{"compound": "AlGaGe2Se2", "space_group": "P2/m, No. 10", "method": "HSE06+D3(BJ)", "calculated band gap [eV]": 1.3}
{"compound": "Ti2TaMo6", "space_group": "C2/m", "system": "(010) surface, 13.2 Å film", "method": "r2SCAN+SOC", "calculated band gap [eV]": 0.0}